## Sc4BiTe2Se [P2/m, No. 10]
DFT-LDA results
average DOS within approximately ±0.4 eV of the Fermi level: 0.559 states/eV per atom

## Ba2Ti5O9 [P4/mmm, No. 123], neutral vacant Ba site (Va_Ba), simulation box of 32 atoms
DFT (PBEsol) results
average DOS within approximately ±0.4 eV of the Fermi level: 0.359 states/eV per atom

## TiRh6Al5 [Cmmm, No. 65], neutral vacant Al site (Va_Al) (site 1 of 3), simulation box of 36 atoms
r2SCAN+rVV10 results
average DOS within approximately ±0.4 eV of the Fermi level: 0.293 states/eV per atom

## HfTe3 [P2_1/m, No. 11], I incorporated on the Te sublattice (I_Te) (site 1 of 3), 1 out of 24
rVV10 results
average DOS within approximately ±0.4 eV of the Fermi level: 0.336 states/eV per atom

## PdPt11Te6 [Cm, No. 8], middle impurity pair
r2SCAN+SOC results
average DOS within approximately ±0.4 eV of the Fermi level: 0.450 states/eV per atom

## ZrVN2 [I4_1/amd, No. 141]
DFT (PBEsol) results
remark: not the ground state
average DOS within approximately ±0.4 eV of the Fermi level: 0.688 states/eV per atom
spin polarization ratio near the Fermi energy: 33.54 %
maximum spin magnetic moment on a single atom: 0.826 Bohr magnetons

## Sc5AsTe5 [C2/m, No. 12], neutral Te-on-Sc antisite defect (Te_Sc) (site 1 of 3), simulation box of 33 atoms
HSE06 hybrid DFT results
average DOS within approximately ±0.4 eV of the Fermi level: 0.250 states/eV per atom

## Ta3W4N7 [P-6m2, No. 187], Sn incorporated on the W sublattice (Sn_W) (site 1 of 2), doped with 25% tin
r2SCAN meta-GGA results
average DOS within approximately ±0.4 eV of the Fermi level: 0.285 states/eV per atom

## MgNb2Ir2 [P4/mbm, No. 127], Hf incorporated on the Nb sublattice (Hf_Nb), 1 out of 12
rev-vdW-DF2 results
average DOS within approximately ±0.4 eV of the Fermi level: 0.615 states/eV per atom

## Zr2NbMoS8 [Imm2], neutral S vacancy (site 4 of 4), 24-atom cell
HSE06 hybrid DFT results
average DOS within approximately ±0.4 eV of the Fermi level: 0.283 states/eV per atom

## VPt2Se4Te2 [C2/m]
MGGAC results
average DOS within approximately ±0.4 eV of the Fermi level: 0.307 states/eV per atom
spin polarization ratio near the Fermi energy: 29.52 %
maximum spin magnetic moment on a single atom: 1.829 Bohr magnetons

## Ti3S5Te [P31m, No. 157]
rev-vdW-DF2 results
average DOS within approximately ±0.4 eV of the Fermi level: 0.348 states/eV per atom

## Sc8C3O [R-3m], neutral O vacancy, 48-atom cell
HISS results
average DOS within approximately ±0.4 eV of the Fermi level: 0.474 states/eV per atom

## Zr4InGeN2 [P-6m2]
HSE06 hybrid DFT results
average DOS within approximately ±0.4 eV of the Fermi level: 0.362 states/eV per atom

## CuInGa4O8 [F-43m, No. 216], neutral In-on-Ga antisite defect (In_Ga), simulation box of 28 atoms
r2SCAN meta-GGA results
average DOS within approximately ±0.4 eV of the Fermi level: 0.369 states/eV per atom
spin polarization ratio near the Fermi energy: -14.91 %
cell spin magnetic moment: 0.144 Bohr magnetons
maximum spin magnetic moment on a single atom: 0.095 Bohr magnetons

## PdTe2 [P-3m1, No. 164], I incorporated on the Te sublattice (I_Te), doped with 8.33% iodine
MVS results
average DOS within approximately ±0.4 eV of the Fermi level: 0.467 states/eV per atom